Computed values

[r²SCAN+rVV10] clean Ru(0001), surface Ru atom (bonded to 9 Ru, and to N of the adsorbate; 0.1 Å above the adsorbate-free surface's top heavy atom) beside intact adsorbed Zr(NEtMe)4, adsorbed at a surface density of 0.63 × 10¹⁴ per cm²: shortest bond length Ru-Ru = 2.65 Å, longest bond length Ru-Ru = 2.88 Å, bond length Ru-N (to the adsorbate) = 2.22 Å